First-principles data

Compound	Symmetry	System	Functional	Result
SiN2	Pa-3	Ga replacing Si, 1 in 8	DFT-r2SCAN	lattice parameter along the a axis 4.484 angstrom; average distance from the impurity site to the 6 nearest atoms 2.008 angstrom; relative change in volume per atom 2.932 %
Sc2InS	R3m	(11-20) surface, 3.5 Å film	DFT-PBEsol	E_vac − EF 3.4 eV
Al2GaLa5	I4/mcm	neutral Ga vacancy, 32-atom cell	DFT-PBEsol	density of states N(E) averaged over approximately EF ± 0.4 eV 1.048 states/eV per atom
Sn2Pd2La	C2/m	-	DFT-r2SCAN	E_form -0.8 eV atom⁻¹